compound & space group & case & method & remark & result \\
\hline
ScAl & #221 & Nb at the Al position (Nb_Al) & PBEsol on r²SCAN geometries & not checked against measurements & solution energy (against bulk Nb and bulk Al) 0.41 eV \\
ruthenium monosilicide (RuSi) & #221 & Ni at the Ru position (Ni_Ru), rich limits set by the pure elements or spontaneous vacancies, ignoring other compounds & RPBE on r²SCAN geometries & not checked against measurements & solution energy (Ru-rich, Ni from bulk Ni) 0.63 eV; solution energy (Si-rich, Ni from bulk Ni) 0.16 eV \\
titanium silicocarbide (Ti₃SiC₂) & #194 & Cd at the Ti position (Cd_Ti), the lowest of the inequivalent sites & optB86b-vdW on r²SCAN geometries & not checked against measurements & solution energy (against bulk Cd and bulk Ti) 4.59 eV \\
a-ZrSiO₄ & - & one H2 molecule, at one cell's lowest site, centred 2.52 Å from the nearest atom of the undisturbed glass, closest contact H to O 2.34 Å & PBE0-D3(BJ) on r²SCAN+rVV10 geometries & not checked against measurements; a learned potential made the glass & solution energy (from the free gas, negative if bound) -0.11 eV \\
Ni3Si & Pm-3m & Re on Ni's site & optB86b-vdW on r²SCAN geometries & not checked against measurements & solution energy (against bulk Re and bulk Ni) 1.62 eV \\
Ta₄N₃ & #139 & Re at the Ta position (Re_Ta), vacancy-ordered rock-salt structure, the lowest of the inequivalent sites & optB86b-vdW on r²SCAN geometries & not checked against measurements & solution energy (against bulk Re and bulk Ta) 2.20 eV \\
excess Nb atom in non-crystalline Ru₃₇Ta₃₇N₂₆ & - & relaxed from the largest voids, mean over sites & RPBE on r²SCAN geometries & not checked against measurements; a learned potential made the glass & solution energy (against bulk Nb) 0.11 eV \\
ruthenium aluminide (RuAl) & #221 & In at the Ru position (In_Ru), rich limits set by the pure elements or spontaneous vacancies, ignoring other compounds & optB86b-vdW on r²SCAN geometries & not checked against measurements & solution energy (Ru-rich, In from bulk In) 1.14 eV; solution energy (Al-rich, In from bulk In) -0.12 eV \\
tungsten (W) & #223 & Si on a lattice site (Si_W), the lowest of the inequivalent sites & optB86b-vdW on r²SCAN geometries & not checked against measurements & solution energy (against bulk Si) 0.19 eV \\
molybdenum disilicide (MoSi₂) & #139 & Fe at the Si position (Fe_Si) & DFT (r2SCAN) & not checked against measurements; may not be converged with the cell's size & solution energy (against bulk Fe and bulk Si) 1.85 eV \\
excess Mg atom in non-crystalline CaMgSi₂O₆ & - & charge +2, Fermi level at mid-gap, mean over cells' lowest sites & DFT (r2SCAN) & not checked against measurements; a learned potential made the glass & solution energy (against bulk Mg) -2.62 eV; solution energy (against a free Mg atom) -4.33 eV \\
titanium disilicide (TiSi₂) & #70 & I in an interstitial position (Iᵢ), most stable site, I takes a site of Si and pushes that atom out, I next to 5 Ti and 10 Si, host Si displaced off the lattice sites, I taken from I2 gas & DFT (r2SCAN) & not checked against measurements; the small cell strains the interstitial, raising its energy & solution energy (without zero-point energy) 4.83 eV; solution energy (with zero-point energy) 4.85 eV \\
excess Ir atom in non-crystalline Al₂SiO₅ & - & charge -1, Fermi level at mid-gap, mean over cells' lowest sites & DD-PBE0 on r²SCAN geometries & not checked against measurements; a learned potential made the glass & solution energy (against a free Ir atom) -0.89 eV \\
interstitial Pb in organosilicate glass (SiCOH) with CH₂ making up a quarter of the inter-silicon bridges & - & charge 0, mean over cells' lowest sites & r²SCAN+rVV10 on r²SCAN geometries & not checked against measurements; the glass is a bond-switching model & solution energy (against bulk Pb) 1.88 eV; solution energy (against a free Pb atom) -1.22 eV \\
Ti₂AlC & #194 & Sc at the Ti position (Sc_Ti) & optB86b-vdW on r²SCAN geometries & not checked against measurements & solution energy (against bulk Sc and bulk Ti) 0.70 eV \\
pentatitanium trisilicide (Ti₅Si₃) & #193 & Be at the Ti position (Be_Ti), the lowest of the inequivalent sites, rich limits set by the pure elements or spontaneous vacancies, ignoring other compounds & PBEsol on r²SCAN geometries & not checked against measurements & solution energy (Ti-rich, Be from bulk Be) 1.75 eV; solution energy (Si-rich, Be from bulk Be) 0.41 eV \\